First-principles data

- monoclinic In4Se3S2 in C2/m, #12, (20-3) face: r2SCAN+rVV10 work function Φ 4.77 eV
- orthorhombic GdFeO3 in Pnma, #62: r2SCAN meta-GGA (remark: the magnetic order is undecided) net magnetic moment μ 0.00 μ_B/atom; vs measured: saturation moment per atom 0.0098 μB (orthoferrite, in a saturating field, weak ferromagnetic moment of canted antiferromagnet)